LAK on r²SCAN geometries run on Bi-doped SnO2 (P42/mnm, 2.08% of Sn sites substituted, 5.7×10²⁰ cm⁻³), neutral dopants on a regular lattice, r2SCAN cell of the dopant-free crystal, SOC off (remark: not checked against measurements) finished: calculated mean energy of the majority-spin Bi s level in the gap (above the valence band edge) = 1.41 eV, calculated bottom of the majority-spin Bi s level in the gap (above the valence band edge) = 1.26 eV, calculated top of the majority-spin Bi s level in the gap (above the valence band edge) = 1.44 eV, filling of the majority-spin Bi s level in the gap = 100 %, share on Bi of the majority-spin Bi s level in the gap = 31 %